Computed values

When a neutral F interstitial in GaB2As2Sb (Cm) (30-atom cell) is calculated with DFT-LDA, the density of states within about 0.4 eV of the Fermi level is 0.092 states/eV per atom.
When hafnium replacing zirconium in tetragonal intermetallic Zr2Co (I4/mcm) (1 in 16) is calculated with r2SCAN+SOC, the density of states within about 0.4 eV of the Fermi level is 1.023 states/eV per atom.
We ran r2SCAN+SOC on a neutral Zn vacancy (site 1 of 4) in SrCa3Zn8 (P3m1) (36-atom cell) and found that its density of states within about 0.4 eV of the Fermi level is 0.467 states/eV per atom.
We ran DFT-LDA on a neutral missing sulfur atom in a sheet of Nb2CSSe (35-atom cell) and found that its density of states within about 0.4 eV of the Fermi level is 0.315 states/eV per atom.
When a neutral missing carbon atom (site 2 of 2) in monoclinic zirconium niobium carbide (Zr5NbC6) (C2/m) (36-atom cell) is calculated with r2SCAN meta-GGA, the density of states within about 0.4 eV of the Fermi level is 0.204 states/eV per atom.
When zirconium replacing titanium (site 1 of 2) in tetragonal intermetallic TiAl3 (I4/mmm) (12.5% Zr) is calculated with DFT (PBEsol), the density of states within about 0.4 eV of the Fermi level is 0.378 states/eV per atom.
When niobium replacing vanadium in tetragonal intermetallic TiVMo6 (P4/mmm) (1 in 4) is calculated with DFT (PBEsol), the density of states within about 0.4 eV of the Fermi level is 0.641 states/eV per atom.
When hafnium replacing gold in tetragonal intermetallic TiAu4 (I4/m) (4.17% Hf) is calculated with DFT (PBEsol), the density of states within about 0.4 eV of the Fermi level is 0.664 states/eV per atom.